Simulation summary

We ran PBE0-D3(BJ)//ωB97X-D3(BJ) on the gas-phase dissociative electron attachment e⁻ + SiMe3(O2CH) → SiMe2(O2CH) + CH3⁻ (remark: not checked against measurements) and found that its 0 K thermochemical limit for the reaction is 3.90 eV.

When the Cl-loss channel forming HfCl3⁻ in DEA to gaseous HfCl4 is calculated with PBE0-D3(BJ)//ωB97X-D3(BJ) (remark: not checked against measurements), the 0 K thermochemical limit for the reaction is 3.98 eV.

When dissociative electron ionisation of an isolated CF3CH2CH3 molecule into CH3CHCF3⁺, atomic hydrogen and 2 outgoing electrons (parent molecule: 1,1,1-trifluoropropane) is calculated with PBE0-D3(BJ)//ωB97X-D3(BJ), the 0 K thermochemical limit for the reaction is 13.00 eV.

When the gas-phase dissociative electron attachment e⁻ + InCl(OEt) → InCl + OEt⁻ is calculated with r²SCAN-D4//ωB97X-D3(BJ) (remark: not checked against measurements), the 0 K thermochemical limit for the reaction is -0.41 eV.

When the gas-phase dissociative electron attachment e⁻ + BMe2(OSiMe3) → BMe2⁻ + OSiMe3 is calculated with ωB97M-V//ωB97X-D3(BJ) (remark: not checked against measurements), the 0 K thermochemical limit for the reaction is 6.41 eV.

We ran r²SCAN-D4//ωB97X-D3(BJ) on dissociative electron attachment to gas-phase CaS yielding S⁻ and Ca (remark: not checked against measurements) and found that its 0 K thermochemical limit for the reaction is 1.82 eV.

We ran r²SCAN-D4//ωB97X-D3(BJ) on the gas-phase dissociative electron attachment e⁻ + TiF4(NCMe) → TiF3(NCMe)⁻ + F (NCMe: acetonitrile) (remark: not checked against measurements; a ground state's spin is unsure) and found that its 0 K thermochemical limit for the reaction is 4.54 eV.

When the gas-phase reaction e + CrO2Cl(NH2) → CrOCl(NH2) + O⁺ + 2e is calculated with CCSD(T)//ωB97X-D3(BJ) (remark: not checked against measurements; some of this molecule's thresholds have a large triples correction), the 0 K thermochemical limit for the reaction is 18.50 eV.

We ran PBE0-D3(BJ)//ωB97X-D3(BJ) on the gas-phase dissociative ionization e⁻ + PCl2(NHtBu) → PCl2⁺ + NHtBu + 2 e⁻ (remark: not checked against measurements) and found that its 0 K thermochemical limit for the reaction is 11.88 eV.

When the gas-phase ion-pair formation e⁻ + Ru(CO)4(thf) → Ru(CO)4⁻ + THF⁺ + e⁻ (thf: tetrahydrofuran) is calculated with r²SCAN-D4//ωB97X-D3(BJ) (remark: not checked against measurements), the 0 K thermochemical limit for the reaction is 7.50 eV.

We ran PBE0-D3(BJ)//ωB97X-D3(BJ) on the gas-phase dissociative electron attachment e⁻ + PCl2(NEtMe) → PCl(NEtMe)⁻ + Cl (remark: not checked against measurements) and found that its 0 K thermochemical limit for the reaction is 2.35 eV.

We ran B2GP-PLYP-D3(BJ)//ωB97X-D3(BJ) on the gas-phase dissociative electron attachment e⁻ + Zr(CH2tBu)Cl3 → Zr(CH2tBu)Cl2 + Cl⁻ (remark: not checked against measurements) and found that its 0 K thermochemical limit for the reaction is 1.67 eV.

We ran ωB97M-V//ωB97X-D3(BJ) on the gas-phase dissociative electron attachment e⁻ + TiCl3(NHtBu) → TiCl3⁻ + NHtBu (remark: not checked against measurements) and found that its 0 K thermochemical limit for the reaction is 0.98 eV.

We ran B2GP-PLYP-D3(BJ)//ωB97X-D3(BJ) on the gas-phase dissociative electron attachment e⁻ + Ni(OH)2 → Ni(OH) + OH⁻ (remark: not checked against measurements; spin-contaminated; an electronic state is unsure) and found that its 0 K thermochemical limit for the reaction is 2.69 eV.

We ran PBE0-D3(BJ)//ωB97X-D3(BJ) on the gas-phase ion-pair formation e⁻ + ZrCl(OMe) → Zr(OMe)⁺ + Cl⁻ + e⁻ (remark: not checked against measurements; a ground state's spin is unsure) and found that its 0 K thermochemical limit for the reaction is 7.57 eV.

When the gas-phase ion-pair formation e⁻ + NHMe → CH3⁺ + NH⁻ + e⁻ (parent molecule: methylaminyl radical) is calculated with CCSD(T)//ωB97X-D3(BJ) (remark: not checked against measurements), the 0 K thermochemical limit for the reaction is 12.75 eV.